1. Ta3 cluster on freestanding monolayer MoS₂ with one in 16 top S atoms missing, adsorption only, no surface reaction: PBEsol (remark: the same calculation in r2SCAN+rVV10 missed its lab check; rests on an intact structure that is metastable against reacting with the surface; the flat form isn't level) energy of the heaped or upright form less the flat-lying form 1.04 eV
2. 3-atom Ni cluster on the bare GaN(10-10) surface, adsorption only, no surface reaction: rev-vdW-DF2 (remark: the same calculation in r2SCAN+rVV10 missed its lab check) energy of the heaped or upright form less the flat-lying form 0.83 eV
3. 4-atom Ag cluster on the bare MgO(100) surface, adsorption only, no surface reaction: r²SCAN+rVV10 (remark: this method missed its lab check) energy of the heaped or upright form less the flat-lying form 0.00 eV
4. Rh cluster with 6 atoms on Rh(111), adsorption only, no surface reaction: r²SCAN+rVV10 (remark: this method missed its lab check; the program warned about an electronic state; the slab's magnetism may be an artefact; its magnetic state differs between methods) energy of the heaped or upright form less the flat-lying form 1.04 eV
5. Au3 on θ-TaN(0001) terminated by a full NH layer in place of the next N, adsorption only, no surface reaction: PBEsol (remark: the same calculation in r2SCAN+rVV10 missed its lab check; an idealized termination) energy of the heaped or upright form less the flat-lying form 0.40 eV
6. 6-atom niobium cluster on the (0001) surface of ruthenium, adsorption only, no surface reaction: r²SCAN+rVV10 (remark: this method missed its lab check; a larger cell may hold a lower, longer shape) energy of the heaped or upright form less the flat-lying form 1.66 eV
7. a 6-atom Au cluster on TiN(111), with a full layer of O in the places of the next N, unreacted with the surface: PBEsol (remark: the same calculation in r2SCAN+rVV10 missed its lab check; a larger cell may hold a lower, longer shape; an idealized termination) energy of the heaped or upright form less the flat-lying form -0.59 eV
8. 6-atom W cluster on a single sheet of h-BN, adsorption only, no surface reaction: r²SCAN+rVV10 (remark: this method missed its lab check) energy of the heaped or upright form less the flat-lying form -3.19 eV
9. 2-atom ruthenium cluster on the (111) surface of iridium, adsorption only, no surface reaction: RPBE (remark: the same calculation in r2SCAN+rVV10 missed its lab check) energy of the heaped or upright form less the flat-lying form 2.20 eV
10. tungsten cluster (n = 4) on a bare alpha-phase Al₂O₃(0001) substrate, adsorption only, no surface reaction: HSE06+D3(BJ)//r²SCAN+rVV10 (remark: the same calculation in r2SCAN+rVV10 missed its lab check; the program warned about an electronic state; the flat form isn't level) energy of the heaped or upright form less the flat-lying form -0.27 eV
11. clean W-terminated WC(0001) surface with an adsorbed Pt_6 cluster, adsorption only, no surface reaction: PBEsol (remark: the same calculation in r2SCAN+rVV10 missed its lab check; a larger cell may hold a lower, longer shape) energy of the heaped or upright form less the flat-lying form 1.82 eV
12. palladium cluster (n = 6) on a monolayer WSe₂ support, adsorption only, no surface reaction: HSE06+D3(BJ)//r²SCAN+rVV10 (remark: the same calculation in r2SCAN+rVV10 missed its lab check; the program warned about an electronic state) energy of the heaped or upright form less the flat-lying form 0.43 eV